GGA-PBEsol run on CoPd, film, in (10-10) orientation,, thickness ≈ 9 Å, indexed as {211} in the underlying cubic cell, Pt substituted for the outermost Pd finished: DOS near EF (about ±0.2 eV) = 1.306 states/eV per atom, spin polarisation near the Fermi level = -46.76 %, largest local spin magnetic moment μ_spin = 1.958 μB
r²SCAN run on hexagonal CNbSnV [P-6m2], (11-20) facet, 6.3 Å slab finished: DOS near EF (about ±0.2 eV) = 0.735 states/eV per atom
r²SCAN run on cubic AgPd4Sr [F-43m], Cd_Ag, x_Cd = 12.5% finished: DOS near EF (about ±0.4 eV) = 0.584 states/eV per atom
HSE run on Ir2CoNi, (100) film, about 7 Å thick, with Fe for the outermost Co (remark: doubtful) finished: workfunction = 4.66 eV
HSE run on AlNTi2 MAX phase, As_Al, site fraction 1/8 finished: DOS near EF (about ±0.4 eV) = 0.324 states/eV per atom
HSE06+D3(BJ) run on triclinic HInS [P-1], Cl_S, site fraction 1/8 finished: calculated widest band gap in the vicinity of the Fermi level = 1.728 eV, calculated HOMO-LUMO energy gap ΔEHL = 0.000 eV
HSE run on double perovskite CeIrO6Sr2 finished: DOS near EF (about ±0.4 eV) = 0.012 states/eV per atom
r²SCAN run on hexagonal C2N2NbZr3 [P-6m2], (11-20) facet, 4.8 Å slab finished: calculated electronic band gap = 0.00 eV
HISS run on orthorhombic B4Mn2Mo [Immm], (100) facet, 6.0 Å slab finished: total magnetic moment per atom = 0.89 Bohr magnetons per atom
r²SCAN run on orthorhombic IrTi2Zr [Ama2] (remark: doubtful) finished: average distance from each atom to its closest neighbor = 2.623 Å, unit-cell parameter a = 5.112 Å, b lattice parameter = 7.288 Å, unit-cell parameter c = 7.306 Å
MACE-MPA-0+D3(BJ) (machine-learned potential) run on orthorhombic Bi2Te3 [Pnma], 2D form, 1-layer slab finished: formation energy per atom = -0.04 eV/atom
MGGAC run on cubic Mo5Ta3 [Im-3m] finished: DOS near EF (about ±0.4 eV) = 0.573 states/eV per atom
PET-OMAD-S (machine-learned potential) run on orthorhombic SSeTeZn3 [Imm2], (100) facet, 8.1 Å slab finished: specific surface energy = 0.35 J/m^2
GGA-PBEsol run on ZnInSn [F-43m], (110) surface, 9.3 Å film finished: specific surface energy = 0.55 J/m^2
PET-OMat-S (machine-learned potential) run on trigonal CCrMoN [P3m1] finished: minimum optical phonon frequency ω_min at the Γ point (imaginary modes negative) = 169.8 1/cm
mBEEF run on tetragonal FeNi5P [P4/mmm] finished: calculated electronic band gap = 0.00 eV